Simulation summary

Zr substituting for Ti in Ti2CuAl [Cmmm] (25% Zr) was studied in PBEsol, where its density of states within about 0.4 eV of the Fermi energy equals 0.923 states/eV per atom. hcp Hf [P63/mmc, No. 194] was studied in vdW-DF-cx, where its density of states within about 0.4 eV of the Fermi energy equals 0.874 states/eV per atom. P_Ge in orthorhombic Si3CGe2 [Imm2, No. 44] (25% P doping) was studied in PBE, where its density of states within about 0.4 eV of the Fermi energy equals 0.149 states/eV per atom. Within r²SCAN, B substituting for C in ScTaC2 [R-3m] (1 in 14) is found to have a density of states within about 0.4 eV of the Fermi energy of 0.177 states/eV per atom. TiCoNiSi6 [P3m1] was studied in PBE, where its density of states within about 0.4 eV of the Fermi energy equals 0.292 states/eV per atom, its shear modulus (VRH average) equals 75.32 GPa, its Young's modulus (Voigt–Reuss–Hill average) equals 192.2 GPa, its elastic stiffness constant C11 equals 230.8 GPa, its elastic stiffness constant C12 equals 115.2 GPa and its elastic stiffness constant C13 equals 77.01 GPa. Within PBE, V_W^0 (site 1 of 2) in trigonal WRuN2 [P3m1, No. 156] (32-site supercell) is found to have a density of states within about 0.4 eV of the Fermi energy of 0.565 states/eV per atom. Zn_Si in B20 MnSi (6.25% Zn doping) was studied in PBE, where its density of states within about 0.4 eV of the Fermi energy equals 0.722 states/eV per atom, its electron spin polarization in an energy window around EF equals -20.35 %, its total spin moment ms of the cell equals 17.18 μ_B and its maximum local spin moment equals 1.475 μ_B. Sb_Hf (site 2 of 4) in monoclinic Hf6CN5 [P2/m, No. 10] (16.7% Sb doping) was studied in vdW-DF2, where its density of states within about 0.4 eV of the Fermi energy equals 0.267 states/eV per atom. C_N (next to 4 Hf and 2 Zr) in tetragonal HfZr2N3 [I4/mmm, No. 139] (6.67% C doping) was studied in PBE, where its density of states within about 0.4 eV of the Fermi energy equals 0.317 states/eV per atom. trigonal Ca3Hg3As2P [P3, No. 143] was studied in PBE, where its density of states within about 0.4 eV of the Fermi energy equals 0.389 states/eV per atom. tetragonal Ca3Zr3Sn2C2 [P-4m2, No. 115] was studied in PBEsol, where its density of states within about 0.4 eV of the Fermi energy equals 0.475 states/eV per atom. Within r²SCAN, tetragonal PdPb2 [I4/mcm, No. 140] is found to have a density of states within about 0.4 eV of the Fermi energy of 0.445 states/eV per atom. Sb substituting for S in Cd3SSe2 [P-3m1] (1 in 4) was studied in PBEsol, where its density of states within about 0.4 eV of the Fermi energy equals 0.258 states/eV per atom. Within r²SCAN, Cu_Ru (site 1 of 3) in orthorhombic Ru3Ir5 [Amm2, No. 38] (8.33% Cu doping) is found to have a density of states within about 0.4 eV of the Fermi energy of 0.960 states/eV per atom. Co_i^0 in rhombohedral CoNiSi4 [R-3m, No. 166] (24-site supercell) was studied in PBEsol, where its density of states within about 0.4 eV of the Fermi energy equals 0.216 states/eV per atom. Within SCAN, Ir_Co in B2 CoAl [Pm-3m, No. 221] (substitution level 1/16) (remark: doubtful) is found to have a density of states within about 0.4 eV of the Fermi energy of 0.355 states/eV per atom. Within PBE, fluorite-type CoSi2 [Fm-3m, No. 225] is found to have a density of states within about 0.4 eV of the Fermi energy of 0.365 states/eV per atom. When Co (phase not stated) is measured, the ordered moment is 1.71 μB (for Co, spin moment, 3d plus 4s, neutron diffraction). Within PBEsol, cubic Co [Fd-3m, No. 227] is found to have a density of states within about 0.4 eV of the Fermi energy of 1.231 states/eV per atom, an electron spin polarization in an energy window around EF of -65.74 % and a maximum local spin moment of 1.774 μ_B. AlB2-type TaB2 [P6/mmm] was studied in r²SCAN (remark: doubtful), where its density of states within about 0.4 eV of the Fermi energy equals 0.300 states/eV per atom. Within PBE, a neutral Li vacancy in LiPt6Pd [P4/mmm] (32-atom cell) is found to have a density of states within about 0.4 eV of the Fermi energy of 1.107 states/eV per atom. Within r²SCAN, RuCuAl4 [P4/mmm] is found to have a density of states within about 0.4 eV of the Fermi energy of 0.342 states/eV per atom. Zn_Sn^0 in hexagonal Ti4ZnSnN2 [P-6m2, No. 187] (32-site supercell) was studied in rev-vdW-DF2, where its density of states within about 0.4 eV of the Fermi energy equals 0.483 states/eV per atom. V_Pb^0 in tetragonal Pt5InPb [P4/mmm, No. 123] (28-site supercell) was studied in r²SCAN (remark: doubtful), where its density of states within about 0.4 eV of the Fermi energy equals 0.636 states/eV per atom. Within optB88-vdW, trigonal Ta3NbS7Se [P3m1, No. 156] (remark: doubtful) is found to have a density of states within about 0.4 eV of the Fermi energy of 0.655 states/eV per atom. Mo_Nb (site 2 of 2) in trigonal NbSiC2 [P3m1, No. 156] (substitution level 1/8) was studied in r2SCAN+D3(BJ)-ATM, where its density of states within about 0.4 eV of the Fermi energy equals 0.289 states/eV per atom. Within LAK, Ge_Al (next to 3 N) in trigonal In3Al3N4P2 [P3m1, No. 156] (16.7% Ge doping) is found to have a density of states within about 0.4 eV of the Fermi energy of 0.088 states/eV per atom. tetragonal Mo3WPt6Au6 [I4mm, No. 107] was studied in PBE, where its density of states within about 0.4 eV of the Fermi energy equals 1.164 states/eV per atom, its electron spin polarization in an energy window around EF equals 8.57 %, its maximum local spin moment equals 2.262 μ_B and its E_mix (ref. Mo2Pt3Au3 and W2Pt3Au3, both P4mm) equals -27.73 meV/atom. V_Nb^0 in tetragonal TiNbCN [P4/mmm, No. 123] (32-site supercell) was studied in PBE, where its density of states within about 0.4 eV of the Fermi energy equals 0.377 states/eV per atom. LiFeSSe [P3m1] was studied in r²SCAN, where its density of states within about 0.4 eV of the Fermi energy equals 0.595 states/eV per atom. Au_Al^0 in hexagonal MgAu2Al [P63/mmc, No. 194] (32-site supercell) was studied in PBE, where its density of states within about 0.4 eV of the Fermi energy equals 0.242 states/eV per atom. orthorhombic TiSi [Cmmm, No. 65] was studied in r²SCAN, where its density of states within about 0.4 eV of the Fermi energy equals 0.545 states/eV per atom. Within GFN1-xTB (tight binding), vanadium substituting for W in hexagonal NbWSe4 [P-6m2, No. 187] (substitution level 1/4) is found to have a density of states within about 0.4 eV of the Fermi energy of 0.743 states/eV per atom.